Relaxed structures from a DFT study of interstitial C near the interface of SiO2 on the polar faces of 4H-SiC (model 3)

They can include metastable forms and reference structures, such as a clean host or a free molecule. Learned potentials proposed many of the starting structures, and made any amorphous part.

A periodic cell (C183H16O124Si238), relaxed in HSE06:
561
Lattice="10.6704 11.089 0 -11.524 11.089 0 -0.2774 0.1456 26.3739" pbc="T T T"
C -0.961 3.15 0.412
C 7.539 11.883 0.524
Si -1.331 1.332 0.64
C 4.104 4.493 0.613
C 3.26 7.487 0.592
C -11.494 11.08 0.579
C 6.685 14.854 0.649
C 3.673 15.586 0.611
C 2.833 18.581 0.595
C 1.944 2.181 0.733
C -5.607 9.648 0.69
C 5.498 9.66 0.656
C -3.504 11.879 0.684
C -6.51 12.615 0.716
C 4.581 12.621 0.702
C -1.406 14.103 0.74
C -4.401 14.855 0.682
C 1.144 5.222 0.763
C -1.814 5.988 0.791
C -4.799 6.713 0.768
C 6.3 6.713 0.76
C 0.322 8.176 0.802
C -2.597 8.987 0.82
C 8.495 8.978 0.8
C 2.4 10.415 0.838
C -0.4 11.146 0.758
C 1.516 13.274 0.758
C 0.715 16.31 0.755
C -2.239 17.059 0.798
C -0.104 19.257 0.803
C -8.717 10.428 0.853
Si 3.27 13.844 1.246
Si 0.688 3.473 1.317
Si -2.258 4.247 1.257
Si 2.852 5.741 1.276
Si -6.101 7.944 1.31
Si 5.001 7.95 1.291
Si 7.176 10.202 1.326
Si -6.935 10.889 1.301
Si 4.174 10.89 1.282
Si -1.763 12.355 1.286
Si -4.801 13.117 1.319
Si 6.3 13.122 1.275
Si -7.829 13.837 1.252
Si 0.288 14.588 1.348
Si -2.688 15.333 1.327
Si -5.69 16.072 1.306
Si 5.404 16.072 1.297
Si 2.424 16.836 1.274
Si -3.508 18.294 1.35
Si -0.112 6.458 1.379
Si -3.082 7.214 1.353
Si 2.018 8.661 1.38
Si -0.879 9.449 1.416
Si -3.936 10.185 1.375
Si -0.542 17.544 1.377
Si 1.588 19.76 1.385
Si -1.316 20.534 1.379
Si 1.187 11.636 1.63
Si -10.006 11.675 1.622
C -0.774 1.461 2.307
C 0.752 3.523 3.239
C -2.232 4.203 3.18
C 2.887 5.741 3.183
C -3.085 7.212 3.234
C -6.094 7.94 3.204
C 5.004 7.949 3.19
C -3.933 10.159 3.246
C 7.163 10.172 3.214
C -6.924 10.886 3.209
C 4.164 10.889 3.197
C -1.8 12.366 3.207
C -4.801 13.112 3.206
C 6.3 13.104 3.175
C -7.807 13.852 3.176
C 3.287 13.85 3.168
C 0.314 14.59 3.237
C -2.675 15.328 3.22
C -5.67 16.073 3.195
C 5.429 16.064 3.188
C 2.453 16.82 3.183
C -3.512 18.309 3.232
C -0.106 6.462 3.26
C 2.034 8.669 3.264
C -0.925 9.428 3.29
C -0.529 17.551 3.257
C 1.606 19.755 3.27
C -1.356 20.535 3.273
C -9.894 11.618 3.425
C 1.182 11.634 3.418
C 9.315 12.346 3.554
Si 2.458 4.017 3.832
Si -3.516 5.464 3.819
Si 4.583 6.223 3.829
Si 6.715 8.436 3.836
Si 5.87 11.386 3.841
Si -3.09 13.6 3.84
Si -6.093 14.347 3.822
Si 5.003 14.342 3.809
Si 2.026 15.093 3.832
Si -3.953 16.566 3.838
Si 4.155 17.303 3.831
Si -0.526 4.732 3.864
Si 1.606 6.946 3.874
Si -1.375 7.697 3.882
Si -4.379 8.429 3.852
Si -7.359 9.17 3.868
Si 3.737 9.171 3.859
Si 0.763 9.887 3.949
Si 8.845 10.593 3.946
Si -2.222 10.653 3.877
Si -5.223 11.386 3.852
Si -8.175 12.13 3.89
Si 2.912 12.137 3.887
Si -0.121 12.884 3.911
Si 7.961 13.614 3.89
Si -0.965 15.827 3.865
Si 1.181 18.035 3.875
Si -1.799 18.791 3.875
Si 0.372 1.808 3.961
Si 0.341 20.982 3.957
C 2.475 4.011 5.738
C -3.512 5.47 5.721
C 4.592 6.224 5.726
C -4.375 8.426 5.743
C 6.722 8.435 5.734
C -5.217 11.383 5.744
C 5.879 11.384 5.737
C -3.086 13.603 5.737
C -6.077 14.349 5.721
C 5.019 14.341 5.711
C 2.036 15.09 5.733
C -3.945 16.569 5.732
C 4.163 17.303 5.727
C -0.52 4.736 5.761
C 1.613 6.954 5.765
C -1.376 7.696 5.771
C -7.356 9.173 5.761
C 3.74 9.176 5.754
C 0.761 9.902 5.82
C -2.227 10.648 5.766
C 8.868 10.631 5.81
C -8.179 12.135 5.778
C 2.903 12.135 5.771
C -0.106 12.878 5.788
C 8.008 13.61 5.766
C -0.951 15.83 5.756
C 1.187 18.041 5.766
C -1.8 18.788 5.767
C 0.335 20.995 5.831
C 0.386 1.807 5.851
Si -4.798 13.112 6.349
Si -5.656 16.077 6.347
Si 5.444 16.07 6.341
Si -1.348 1.292 6.382
Si 0.781 3.525 6.412
Si -2.226 4.25 6.368
Si 2.894 5.727 6.375
Si -0.093 6.465 6.389
Si -3.087 7.198 6.362
Si -6.082 7.934 6.371
Si 5.017 7.94 6.368
Si 2.043 8.671 6.409
Si -0.953 9.415 6.413
Si -3.938 10.147 6.371
Si 7.152 10.147 6.388
Si -6.918 10.894 6.386
Si 4.174 10.895 6.38
Si -9.889 11.647 6.433
Si 1.185 11.643 6.404
Si -1.811 12.374 6.383
Si 6.295 13.109 6.361
Si -7.776 13.866 6.37
Si 3.317 13.863 6.365
Si 0.332 14.604 6.385
Si -2.66 15.334 6.355
Si 2.463 16.81 6.374
Si -0.519 17.555 6.387
Si -3.514 18.294 6.362
Si 1.616 19.76 6.415
Si -1.371 20.497 6.433
C -2.219 4.251 8.244
C -3.079 7.201 8.246
C -4.8 13.108 8.231
C 6.296 13.106 8.237
C 3.311 13.861 8.246
C -2.649 15.339 8.235
C -5.658 16.077 8.232
C 5.441 16.072 8.228
C -3.506 18.295 8.245
C -1.371 1.282 8.261
C 0.772 3.527 8.295
C 2.889 5.729 8.266
C -0.085 6.478 8.279
C -6.083 7.931 8.258
C 5.015 7.937 8.256
C 2.04 8.677 8.297
C -0.949 9.42 8.301
C -3.936 10.139 8.257
C 7.157 10.14 8.267
C -6.928 10.89 8.267
C 4.166 10.892 8.261
C -9.904 11.638 8.32
C 1.181 11.644 8.296
C -1.805 12.37 8.257
C -7.785 13.863 8.252
C 0.338 14.603 8.271
C 2.46 16.813 8.263
C -0.513 17.566 8.277
C 1.614 19.762 8.303
C -1.371 20.506 8.316
Si -3.936 3.754 8.833
Si -4.365 14.843 8.83
Si -0.098 0.058 8.937
Si 2.048 2.285 8.927
Si -0.941 3.006 8.878
Si 4.156 4.491 8.886
Si 1.188 5.247 8.921
Si -1.791 5.982 8.881
Si -4.784 6.711 8.862
Si 6.312 6.714 8.862
Si 3.312 7.441 8.92
Si 0.334 8.198 8.944
Si -2.65 8.914 8.917
Si -5.647 9.656 8.883
Si 5.446 9.658 8.886
Si -8.63 10.398 8.927
Si 2.461 10.403 8.914
Si -0.532 11.148 8.928
Si -3.512 11.87 8.858
Si 7.591 11.872 8.861
Si -6.517 12.625 8.87
Si 4.579 12.625 8.871
Si 1.618 13.373 8.915
Si -1.374 14.093 8.87
Si 3.731 15.577 8.883
Si 0.758 16.329 8.909
Si -2.221 17.07 8.876
Si 2.885 18.526 8.922
Si -3.076 20.004 8.923
Si -0.09 19.283 8.951
C -3.932 3.755 10.694
C -4.775 6.715 10.738
C -3.518 11.858 10.728
C 7.581 11.859 10.731
C -1.372 14.082 10.747
C -4.359 14.844 10.691
C -5.202 17.806 10.738
C -0.11 0.067 10.844
C -0.944 2.993 10.754
C 4.148 4.491 10.778
C 1.181 5.248 10.816
C -1.773 5.986 10.763
C 3.303 7.436 10.829
C -2.638 8.904 10.828
C -5.65 9.649 10.766
C 5.445 9.651 10.767
C -8.635 10.404 10.817
C 2.458 10.408 10.806
C -0.538 11.156 10.836
C -6.527 12.624 10.752
C 4.569 12.624 10.751
C -9.473 13.38 10.832
C 1.622 13.38 10.821
C 3.721 15.578 10.774
C 0.753 16.332 10.807
C -2.202 17.074 10.759
C 2.876 18.521 10.83
C -3.065 19.994 10.832
C 0.341 8.213 10.862
C -0.085 19.3 10.867
Si -2.212 4.249 11.303
Si -5.22 4.986 11.296
Si -4.799 13.111 11.273
Si 6.298 13.111 11.274
Si -2.641 15.337 11.299
Si -5.647 16.076 11.296
Si 0.744 3.52 11.409
Si -3.07 7.159 11.43
Si -6.07 7.918 11.384
Si 5.027 7.92 11.384
Si -3.939 10.138 11.38
Si 7.158 10.139 11.38
Si -6.92 10.892 11.39
Si 4.173 10.893 11.386
Si -9.912 11.65 11.438
Si 1.182 11.651 11.431
Si -1.856 12.384 11.42
Si 9.243 12.384 11.425
Si 0.315 14.607 11.403
Si -3.497 18.248 11.43
Si 2.876 5.706 11.474
Si -0.082 6.483 11.462
Si -9.042 8.697 11.494
Si 2.053 8.7 11.488
Si -0.945 9.44 11.509
Si -7.758 13.87 11.468
Si 3.337 13.87 11.463
Si 2.448 16.792 11.47
Si -0.51 17.569 11.459
Si -1.371 20.528 11.514
C -2.186 4.261 13.123
C -5.239 4.993 13.109
C -4.805 13.09 13.081
C 6.292 13.09 13.081
C -2.612 15.349 13.119
C -5.664 16.082 13.109
C 0.713 3.527 13.287
C -6.065 7.884 13.256
C 5.032 7.885 13.255
C -3.953 10.113 13.253
C 7.144 10.113 13.253
C -6.9 10.888 13.272
C 4.193 10.888 13.268
C -9.913 11.686 13.319
C 1.182 11.686 13.312
C -1.912 12.397 13.344
C 9.186 12.398 13.349
C 0.284 14.615 13.282
C 2.868 5.684 13.431
C -0.059 6.496 13.379
C -3.067 7.11 13.353
C -9.011 8.728 13.427
C 2.086 8.73 13.423
C -7.723 13.877 13.446
C 3.372 13.877 13.442
C 2.439 16.771 13.428
C -0.485 17.583 13.376
C -3.493 18.199 13.353
C -0.939 9.467 13.467
C -1.366 20.555 13.472
Si 0.242 1.804 13.834
Si -2.813 2.662 13.845
Si -4.353 8.354 13.83
Si 6.745 8.355 13.83
Si -5.193 11.427 13.764
Si 5.9 11.426 13.759
Si -0.186 12.893 13.829
Si -3.239 13.751 13.843
Si -0.581 4.768 13.881
Si -3.559 5.269 13.865
Si 4.636 6.144 13.852
Si -8.159 12.119 13.913
Si 2.936 12.119 13.909
Si -5.87 14.396 13.874
Si 5.225 14.396 13.874
Si -1.009 15.857 13.877
Si -3.984 16.358 13.864
Si 4.208 17.232 13.853
Si 2.393 3.921 14.033
Si 1.653 7.005 14.03
Si -1.381 7.691 14.004
Si -7.235 9.166 13.956
Si 3.861 9.166 13.954
Si -2.316 10.667 13.986
Si 8.78 10.668 13.989
Si 1.964 15.009 14.03
Si 1.225 18.092 14.031
Si -1.807 18.778 14.005
Si -10.287 10.001 14.062
Si 0.809 10.002 14.057
C -3.933 3.736 15.086
C -4.356 14.825 15.085
O 0.093 1.878 15.445
O 6.021 11.645 15.373
O -5.062 11.65 15.378
O -0.337 12.967 15.44
O -0.887 4.839 15.511
O 4.857 5.939 15.462
H -1.402 7.663 15.486
O -4.383 8.249 15.454
O 6.715 8.252 15.454
O -8.1 11.934 15.535
O 2.994 11.937 15.531
O -1.317 15.929 15.507
O 4.426 17.024 15.463
H -1.827 18.747 15.486
O -6.858 9.142 15.585
O 4.238 9.141 15.584
O -2.632 10.677 15.62
O 8.458 10.683 15.621
O 2.053 3.643 15.664
O 1.768 7.209 15.667
O -10.086 10.255 15.706
O 1.01 10.257 15.701
O 1.621 14.733 15.66
O 1.34 18.294 15.668
H -3.93 3.73 16.171
H -4.353 14.819 16.169
Si -3.978 11.097 16.439
Si 7.108 11.101 16.435
Si 1.016 2.658 16.507
Si -5.537 8.739 16.476
Si 5.56 8.739 16.476
Si 0.583 13.749 16.504
Si -9.13 11.266 16.586
Si 1.964 11.269 16.583
Si -0.579 4.891 17.095
Si 4.711 6.046 17.056
Si -1.013 15.982 17.092
Si 4.281 17.135 17.058
Si 1.862 6.77 17.221
Si 1.431 17.856 17.223
O -4.788 9.943 17.26
O 6.306 9.946 17.26
O -9.819 12.548 17.323
O 1.274 12.55 17.32
O 7.47 12.292 17.443
O 0.01 3.439 17.502
O 0.592 5.881 17.493
O 3.178 5.892 17.477
O -5.875 7.527 17.488
O 5.227 7.526 17.488
O -3.603 12.273 17.46
O -0.426 14.529 17.497
O 0.159 16.969 17.493
O 2.747 16.978 17.479
O -8.391 10.54 17.81
O 2.706 10.544 17.806
O -6.028 15.936 17.777
O 5.068 15.943 17.788
O -1.766 5.492 18.023
O -2.201 16.589 18.015
O 1.822 7.858 18.415
O 1.39 18.943 18.419
Si -3.922 12.741 18.949
Si 7.163 12.75 18.937
O -4.498 14.248 18.981
O 6.601 14.261 18.995
Si -5.806 15.174 19.18
Si 5.294 15.189 19.195
Si -1.479 6.279 19.438
O -0.588 7.649 19.422
Si -8.532 10.537 19.421
Si 2.571 10.537 19.418
Si -1.908 17.365 19.436
O -1.021 18.738 19.427
O -7.063 14.252 19.612
O 4.037 14.267 19.631
Si 0.908 8.223 19.714
O -4.992 11.758 19.677
O 6.087 11.768 19.659
Si 0.476 19.31 19.717
O -9.953 9.832 19.831
O 1.15 9.833 19.831
O -2.533 12.687 19.779
O 8.558 12.669 19.753
O -7.281 9.625 19.919
O 3.819 9.616 19.909
O -2.934 6.708 19.969
O -3.36 17.778 19.991
O -8.478 12.031 20.059
O 2.629 12.032 20.057
O -5.104 5.22 20.324
O -5.539 16.29 20.312
O -0.715 5.191 20.378
O -1.127 16.268 20.353
O 5.855 7.847 20.506
O -5.238 7.872 20.489
Si -7.685 13.268 20.749
Si -4.328 6.567 20.758
Si 3.412 13.271 20.757
Si -4.762 17.627 20.768
Si -6.333 8.936 21.029
Si 4.763 8.925 21.023
O 1.354 7.628 21.165
O 0.928 18.722 21.169
Si -5.25 11.684 21.286
Si 5.841 11.68 21.268
Si 8.622 12.745 21.357
Si -2.482 12.776 21.384
O 5.584 10.149 21.715
O -5.521 10.156 21.738
O -6.504 12.625 21.652
O 4.593 12.62 21.656
O -8.597 14.146 21.745
O -1.654 3.14 21.796
Si -0.751 4.469 21.82
O 2.499 14.143 21.757
O -2.123 14.276 21.813
Si -1.181 15.579 21.81
O 7.167 12.312 21.949
O -7.289 8.127 22.037
O 3.799 8.138 22.041
O 9.674 11.697 21.977
O -1.41 11.757 22.017
O -3.931 12.323 21.971
O 2.785 5.703 22.09
O 2.346 16.791 22.098
O -3.974 6.41 22.332
Si 2.459 7.279 22.296
O -4.424 17.436 22.344
Si 2.035 18.37 22.299
O 0.696 4.139 22.427
O 0.258 15.218 22.417
Si 2.295 4.256 22.617
Si 1.854 15.342 22.62
O -1.485 5.479 22.821
O -1.886 16.639 22.782
O 8.794 9.584 23.265
O -2.358 9.657 23.279
Si -2.862 6.008 23.419
Si 9.504 11.03 23.428
Si -3.29 17.05 23.416
Si -1.606 11.079 23.462
O 2.003 7.588 23.857
O 1.592 18.697 23.86
O -0.136 11.05 24.128
O -11.207 11.067 24.07
O 2.7 4.186 24.199
O 2.239 15.282 24.208
O -2.404 7.291 24.266
O -2.92 18.328 24.308
Si -3.025 8.743 24.434
O 8.528 11.859 24.423
Si -3.471 19.809 24.415
O -3.429 4.985 24.503
O 6.444 8.673 24.499
O -2.507 11.937 24.482
O -3.764 15.955 24.474
O -4.626 8.606 24.559
O 5.82 11.131 24.569
O 6.712 13.561 24.566
O -6.259 15.226 24.622
O 4.792 15.18 24.612
O -7.115 9.086 24.686
O 3.933 9.093 24.684
O -5.13 11.081 24.682
O -4.433 13.497 24.681
O 4.056 6.397 24.77
O 3.628 17.479 24.771
Si 3.898 4.816 25.117
Si -7.933 7.728 25.058
Si 3.145 7.718 25.056
Si 7.043 12.084 25.062
Si 3.449 15.901 25.115
Si -5.706 9.659 25.213
Si 5.344 9.69 25.167
Si -3.945 12.075 25.208
Si -4.784 14.954 25.203
Si 6.287 14.975 25.169
Si -10.606 11.451 25.51
Si 0.385 11.49 25.58
O 1.422 1.937 25.7
O 0.928 13.059 25.733
H -1.137 3.684 25.767
O -2.54 9.415 25.812
O 8.545 9.38 25.791
O -9.288 10.515 25.785
O 1.732 10.558 25.806
H 0.818 5.375 26.039
H -5.056 6.864 26.048
H 6.046 6.857 26.039
H -6.782 12.74 25.992
H 4.293 12.747 25.978
H -1.647 14.271 26.017
H 0.383 16.448 26.032
H -2.051 6.174 26.077
H 0.043 8.331 26.08
H -2.483 17.221 26.083
H -0.375 19.41 26.08
